Computed values

Within r2SCAN, the O$_{\mathrm{i}}$–Be$_{\mathrm{Si}}$ pair in 4H-SiC (4H polytype, charge -2, on the Si site with 4 C at 1.89 to 1.90 Å, atom: Be with 1 O at 1.53 Å and 3 C at 1.86 to 1.87 Å, part of the defect) is found to have a net Bader charge on Be in the ground state of 1.65 e. Within r2SCAN, the point defect Be$_{\mathrm{Mo}}$ in MoN (space group Pnma) is found to have a net Bader charge of beryllium of 1.73 e, a magnetic moment on the Be atom of 0 μ_B, a relaxation volume ΔV$_{rel}$ of -3.9 Å³ and a nearest Be–N separation of 1.73 Å. The point defect Be$_{\mathrm{Al}}$ in AuAl$_{2}$ (space group Fm$\bar{3}$m) was studied in r2SCAN, where its net Bader charge of beryllium equals 1.47 e, its magnetic moment on the Be atom equals 0 μ_B, its relaxation volume ΔV$_{rel}$ equals -5.2 Å³, its nearest Be–Au separation equals 2.56 Å and its nearest Be–Al separation equals 2.96 Å. Within r2SCAN, Be interstitial migration in Ni$_{2}$Si (space group Pnma) (lattice constants ordered as b < a < c) is found to have a q$_{Bader}$(Be) at the transition state of 1.52 e, a μ(Be) at the transition state of 0 μ_B, a saddle-point relaxation volume of 13.0 Å³, a shortest Be–Ni separation in the transition-state geometry of 1.91 Å and a shortest Be–Si separation in the transition-state geometry of 2.09 Å. The point defect Be$_{\mathrm{Re}}$ in Re (space group P6$_{3}$/mmc) was studied in r2SCAN, where its net Bader charge of beryllium equals 1.35 e, its magnetic moment on the Be atom equals 0 μ_B, its relaxation volume ΔV$_{rel}$ equals -3.8 Å³ and its nearest Be–Re separation equals 2.71 Å.